DFT results

| compound | symmetry | case | functional | result | experiment |
|---|---|---|---|---|---|
| Cd3SSeTe | Cm | - | Stillinger-Weber (force field) | GH 28.68 GPa; VRH Young's modulus 72.50 GPa; ν (Hill average) 0.264; longitudinal wave velocity of the polycrystalline aggregate 4.006 km/s; transverse elastic wave velocity in the polycrystal 2.269 km/s; Debye temperature (elastic) 245.6 K | - |
| RbLiS | P4/nmm | - | PET-OMAD-S (machine-learned potential) | GH 17.54 GPa; VRH Young's modulus 43.01 GPa; elastic modulus C11 57.21 GPa; elastic modulus C12 8.94 GPa; elastic modulus C13 16.67 GPa; elastic modulus C33 38.48 GPa | - |
| Zr4Si4SeS3 | I4mm | - | r²SCAN | GH 77.16 GPa; VRH Young's modulus 190.1 GPa; max. Γ phonon freq. (computed cell) 388.9 1/cm; ZrSiS–ZrSiSe mixing energy (P4/nmm endmembers as reference) 10.62 meV per atom; ν (Hill average) 0.232; longitudinal wave velocity of the polycrystalline aggregate 6.551 km/s | - |
| LiPd2Ni9 | P-3m1, #164 | - | PET-OMat-S (machine-learned potential) | GH 79.17 GPa; VRH Young's modulus 205.6 GPa; elastic modulus C11 306.1 GPa; elastic modulus C12 118.6 GPa; elastic modulus C13 91.94 GPa; elastic modulus C33 311.1 GPa | - |
| Au3NbS3Te | R3m | - | PET-OMat-S+D3(BJ) (machine-learned potential) | GH 17.38 GPa; VRH Young's modulus 44.82 GPa; elastic modulus C11 60.64 GPa; elastic modulus C12 22.79 GPa; elastic modulus C13 27.23 GPa; elastic modulus C33 45.56 GPa | - |
| Pb6S5Te | C2/m, #12 | - | rev-vdW-DF2 | GH 27.29 GPa; VRH Young's modulus 69.02 GPa; ν (Hill average) 0.265; longitudinal wave velocity of the polycrystalline aggregate 3.419 km/s; transverse elastic wave velocity in the polycrystal 1.934 km/s | - |
| tantalum pentoxide | Cmmm, #65 | at 3 GPa | PET-OMAD-S (machine-learned potential) | GH 65.81 GPa; VRH Young's modulus 180.6 GPa; ν (Hill average) 0.372; longitudinal wave velocity of the polycrystalline aggregate 6.470 km/s; transverse elastic wave velocity in the polycrystal 2.921 km/s; Debye temperature (elastic) 411.0 K | Ta2O5 (amorphous): Young's modulus = 140 GPa (film); Ta2O5 (phase not stated): shear modulus = 58 GPa (effective C44 of textured sputtered film, surface acoustic waves), Poisson's ratio = 0.29 (film), longitudinal speed of sound = 4.8 km/s (textured polycrystalline sputtered film), transverse speed of sound = 2.6 km/s (textured polycrystalline sputtered film) |
| ordered NaMgAs0.5Sb0.5 | P4mm, #99 | - | PET-OMat-S (machine-learned potential) | GH 17.15 GPa; VRH Young's modulus 43.14 GPa; elastic modulus C11 64.96 GPa; elastic modulus C12 7.55 GPa; elastic modulus C13 16.72 GPa; elastic modulus C33 54.83 GPa | - |
| CaMgSe2 | P4/mmm, #123 | - | MACE-MPA-0 (machine-learned potential) | GH 33.96 GPa; VRH Young's modulus 84.08 GPa; elastic modulus C11 99.18 GPa; elastic modulus C12 33.21 GPa; elastic modulus C13 28.12 GPa; elastic modulus C33 103.8 GPa | - |
| BaZrCo2 | P4/mmm, #123 | - | MACE-MPA-0 (machine-learned potential) | GH 33.15 GPa; VRH Young's modulus 85.65 GPa; elastic modulus C11 127.4 GPa; elastic modulus C12 23.81 GPa; elastic modulus C13 45.12 GPa; elastic modulus C33 139.0 GPa | - |
| Ca2ScIO6 | R3, #146 | - | PBEsol | GH 54.91 GPa; VRH Young's modulus 144.5 GPa; elastic modulus C11 242.8 GPa; elastic modulus C12 119.0 GPa; elastic modulus C13 98.28 GPa | - |
| magnesium tin nitride | I41/amd, #141 | - | PET-OMat-S (machine-learned potential) | GH 111.5 GPa; VRH Young's modulus 266.5 GPa; elastic modulus C11 257.8 GPa; elastic modulus C12 91.73 GPa; elastic modulus C13 98.71 GPa; elastic modulus C33 219.5 GPa | - |
| W2NbAl | P42/mmc, #131 | - | PET-OMAD-S (machine-learned potential) | GH 103.6 GPa; VRH Young's modulus 267.0 GPa; elastic modulus C11 405.0 GPa; elastic modulus C12 113.3 GPa; elastic modulus C13 118.3 GPa; elastic modulus C33 381.9 GPa | - |
| rubidium orthovanadate | P-43m, #215 | - | vdW-DF | GH 5.68 GPa; VRH Young's modulus 16.14 GPa; elastic modulus C11 50.71 GPa; elastic modulus C12 25.70 GPa; elastic modulus C44 3.13 GPa | - |
| V2Re | P-3m1, #164 | - | PET-MAD-S 1.6 (machine-learned potential) | GH 77.78 GPa; VRH Young's modulus 205.0 GPa; elastic modulus C11 285.1 GPa; elastic modulus C12 126.9 GPa; elastic modulus C13 146.7 GPa; elastic modulus C33 280.3 GPa | - |
| Cd2HgSeTe2 | C2 | - | PET-OMAD-S (machine-learned potential) | GH 15.62 GPa; VRH Young's modulus 41.05 GPa; ν (Hill average) 0.314; longitudinal wave velocity of the polycrystalline aggregate 2.782 km/s; transverse elastic wave velocity in the polycrystal 1.448 km/s; Debye temperature (elastic) 158.5 K | - |